{"compound": "non-crystalline InGaZnO4", "system": "In atom (bonded to 5 O; 3.13 Å from the defect) at an O vacancy holding one H (charge +1; as H on metal; the missing O was bonded to 3 In; nearest metals In at 2.0 Å, In at 2.1 Å, In at 2.3 Å, Zn at 3.1 Å and In at 3.1 Å)", "method": "r2SCAN", "remark": "not checked against measurements; a learned potential made the glass; without the cell's charged background, about 0.2 eV higher per unit of positive charge; with the core hole its sign may differ", "initial-state In 1s core-level binding energy shift relative to the In average in the defect-free film [eV]": -0.22, "change in the atom's initial-state In 1s binding energy on introducing the defect [eV]": -0.05}